DFT (r2SCAN) gives a Ti_Hf-Nᵢ pair in monoclinic HfO₂ (q = +1) a Bader partial charge q on one hafnium atom lying 3.6 Å from the defect center of 2.66 e, a Bader partial charge q on one oxygen atom lying 3.7 Å from the defect center of -1.35 e and a Bader partial charge q on one oxygen atom lying 5.4 Å from the defect center of -1.34 e.